Crystal	Symmetry	System	Method	Remark	Result	observed
rock-salt SnTe	-	-	B3LYP	doubtful	computed largest energy gap near the Fermi level 0.866 eV; computed HOMO-LUMO gap 0.866 eV	band gap 0.18 eV (NaCl type, at L)
SnRh6Sb	Fm-3m	neutral vacancy on the Rh sublattice (V_{Rh}), 32-atom supercell, elemental reference states	HSE06	doubtful: it includes the strain energy of another functional's geometry	formation energy E_f 2.11 eV	-
TaN	I41md	(110) surface, 5.1 Å film	HISS+SOC	-	computed direct band gap 1.000 eV	-
Cu8Ti	I4/mmm	-	PET-OMAD-S (machine-learned potential)	-	heat of formation 0.00 eV/atom	-